{"formula": "BiNbO5", "sg": "P-1", "xc": "DFT-r2SCAN", "theoretical band gap [eV]": 1.25}
{"formula": "AgIn3As2Se2", "sg": "P-4m2", "xc": "r2SCAN+rVV10", "magnetic moment per atom [μB/atom]": 0.00}
{"formula": "Cd4S3Br2", "sg": "I-4m2", "xc": "r2SCAN+rVV10", "D_calc [g/cm3]": 4.72, "cohesive energy (E_coh) [eV per atom]": 2.77}
{"formula": "LiY8Cu3P4O8", "sg": "P-3m1", "xc": "DFT-r2SCAN", "D_calc [g/cm3]": 5.25, "E_hull (compound itself excluded from the hull) [meV per atom]": 37, "cohesive energy (E_coh) [eV per atom]": 6.05}
{"formula": "diamminecadmium chloride (Cd(NH3)2Cl2)", "sg": "C2/m", "xc": "DFT-HSE06", "theoretical band gap [eV]": 5.08}
{"formula": "Co2ZnGa4Ge", "sg": "Cmm2", "xc": "r2SCAN+rVV10", "D_calc [g/cm3]": 7.40, "cohesive energy (E_coh) [eV per atom]": 3.61, "total density of states (TDOS) at EF [per eV per atom]": 0.216}
{"formula": "CaGaAlSi", "sg": "P3m1", "xc": "DFT-r2SCAN", "formation energy from the elements [eV per atom]": -0.36}
{"formula": "CaPm30PtN30", "sg": "R-3", "xc": "DFT-r2SCAN", "volume [Å³/atom]": 16.8}
{"formula": "Lu3As5O12", "sg": "R3", "xc": "DFT-HSE06", "theoretical band gap [eV]": 4.99}
{"formula": "Li4Sc3Zr7Ir8Cu3Sn6Sb4", "sg": "Pm", "xc": "DFT-r2SCAN", "bulk modulus B0 [GPa]": 139}
{"formula": "sodium tetrathiostannate (Na4SnS4)", "sg": "P-421c", "xc": "DFT-HSE06", "theoretical smallest valence-to-conduction band separation at the same k-point [eV]": 3.21, "bandgap calculated with spin–orbit coupling (SOC) [eV]": 3.21, "expt.": "Na4SnS4 (tetragonal, second modification): band gap = 3.25 eV"}
{"formula": "BaAl2C2", "sg": "P-3m1", "xc": "DFT-r2SCAN", "volume [Å³/atom]": 15.3}
{"formula": "CaYMgTaO6", "sg": "Pc", "xc": "DFT-r2SCAN", "static dielectric constant ε0": 20.0}
{"formula": "Pt5Ag10Sn", "sg": "R-3m", "xc": "DFT-r2SCAN", "D_calc [g/cm3]": 13.51, "E_hull (compound itself excluded from the hull) [meV per atom]": 47, "cohesive energy (E_coh) [eV per atom]": 3.83, "total density of states (TDOS) at EF [per eV per atom]": 0.28}
{"formula": "K2SnCl4·H2O", "sg": "Pnma", "xc": "r2SCAN+rVV10", "D_calc [g/cm3]": 2.75, "E_hull (compound itself excluded from the hull) [meV per atom]": -10, "cohesive energy (E_coh) [eV per atom]": 3.43}
{"formula": "PdAg2", "sg": "C2/m", "xc": "DFT-r2SCAN", "bulk modulus B0 [GPa]": 127}
{"formula": "LaB2C", "sg": "Pbam", "case": "(021) surface", "xc": "DFT-r2SCAN", "work function Φ [eV]": 2.31}
{"formula": "Lu3Ni25", "sg": "P3m1", "xc": "DFT-r2SCAN", "volume [Å³/atom]": 12.2}
{"formula": "Bi3Mn2SbSeS7", "sg": "Cm", "xc": "PBEsol+U, on the structure from r2SCAN+rVV10", "ion-clamped dielectric constant": 12.26}
{"formula": "NaY6Zr2N9", "sg": "R3m", "xc": "DFT-r2SCAN", "magnetic moment per atom [μB/atom]": 0.00}
{"formula": "K7AsS2", "sg": "P63/mmc", "xc": "HSE06+D3", "theoretical band gap [eV]": 1.06}
{"formula": "MgNi2Ge2", "sg": "P-3m1", "xc": "DFT-HSE06", "formation energy from the elements [eV per atom]": -0.33}
{"formula": "ZnGaAl2SiN5 (10-2)", "sg": "P21", "xc": "DFT-r2SCAN", "surface formation energy [J/m²]": 2.00}
{"formula": "MgNi4In", "sg": "F-43m", "case": "(100) surface", "xc": "DFT-r2SCAN", "NH3 adsorption energy ΔE_ads in the molecular state from r2SCAN [eV]": -0.97}